{"formula": "HCOOH* → COOH* + H* on ethylbenzene-precovered Ru(10-15) (1.8 molecules/nm²)", "case": "1.69 nm² cell, PhEt: ethylbenzene", "xc": "harmonic transition-state theory on r2SCAN+rVV10//rev-vdW-DF2", "remark": "the same calculation in rev-vdW-DF2 missed its lab check on clean surfaces' barriers; any barrier to entering the layer is left out; the saddle is mainly another motion than the bond's breaking", "log10 of the reactive uptake coefficient at 300 °C, excluding site blocking by the layer": 0.0}